Calculated properties

## CrPSe4 [P-1], neutral V_{Se} defect (site 2 of 4), 36-atom supercell, elemental reference states
DFT (LDA) results
remark: doubtful: it includes the strain energy of another functional's geometry
E_f: 0.74 eV